HSE06 gives O vacancy with 2 added F atoms near the amorphous HfO2/amorphous Al2O3 interface (0.1 Å into the a-Al2O3 from interface 1) (remark: one site in one model; includes a wider rearrangement of the stack; its depth differs with its charge; not checked against measurements) a binding energy relative to 2 separated F interstitials 5.2 Å deep in amorphous HfO2 (positive for binding), with the Fermi level at the a-HfO2 CBM of -1.43 eV.